DFT results

At the HSE level, a neutral vacant indium site (Vac_{In}) in InGeBr3 (P-1, #2) (30-atom cell, from the pure elements) (remark: doubtful: it includes the strain energy of another functional's geometry) shows a defect formation energy of 0.84 eV.
At the N12 level, Pt2Ni (I4/mmm, #139) shows a net moment of 0.47 μB per atom.
At the HSE level, the (11-20) surface plane of Ti3TaGa2C2 (P3m1, #156) (6.1 Å film) shows a density of states within about 0.2 eV of the Fermi level of 0.401 states/eV per atom.
At the HSE level, the (010) surface plane of SrInClBr2 (P21/m, #11) (7.1 Å film) shows a calculated smallest direct gap of 4.192 eV.
At the optB88-vdW level, a neutral vacant hafnium site (Vac_{Hf}) (8-fold site) in Hf2CoCu3Al2 (P3m1, #156) (32-atom cell, from the pure elements) (remark: doubtful: it includes the strain energy of another functional's geometry) shows a defect formation energy of 3.11 eV.
At the PBEsol+DMFT level, FeSi (Pm-3m) shows a largest lasting moment of a d shell in the paramagnet of 0.129 μB and a largest instantaneous moment of a d shell of 1.553 μB.
According to GGA-PBEsol, Ag5In2Sn2 (P-1, #2) (remark: without LO-TO splitting) has a top optical phonon of 146 cm⁻¹.
At the GGA-PBEsol level, the (100) surface of Mn3Si (Pmmn) (6.1 Å film) (remark: doubtful) shows a work function of 4.81 eV.
At the HSE level, a neutral vanadium-on-silicon antisite (next to 8 Mo and 2 Si) in TaVMo8Si6 (C2, #5) (32-atom cell, from the pure elements) (remark: doubtful: it includes the strain energy of another functional's geometry) shows a defect formation energy of 1.58 eV.
According to r²SCAN, WGe2 (I4/mmm) has an energy of formation of 0.13 eV per atom.
According to HSE, substitutional tungsten on the cadmium site (W_{Cd}) in orthorhombic cadmium diphosphide (1 in 8) (remark: doubtful: it includes the strain energy of another functional's geometry) has a substitution energy of 3.10 eV.
According to r²SCAN, the (100) surface plane of Sc3SeS2 (Immm, #71) (5.5 Å film) has a calculated band gap of 0.00 eV.
According to GGA-PBEsol, a neutral vacant cesium site (Vac_{Cs}) (16-fold site) in Cs4Cu2SbBi (Amm2, #38) (32-atom cell, from the pure elements) (remark: doubtful) has a defect formation energy of 1.32 eV.
According to r²SCAN, the (110) surface of Ta2Ni5 (Ibam) (11.0 Å film) has a mean distance to the nearest neighbour of 2.431 Å, a distance between the film's outermost nuclei of 9.657 Å and a shortest distance between two atoms of 2.366 Å.
At the HSE06+D3(BJ) level, As2PS6 (P-31m) (remark: doubtful: it includes the strain energy of another functional's geometry) shows an energy of formation of -0.09 eV per atom.
According to r²SCAN, a neutral vacant zinc site (Vac_{Zn}) (site 1 of 2) in CaZnGe (P-6m2, #187) (36-atom cell, from the pure elements) has a defect formation energy of 1.30 eV.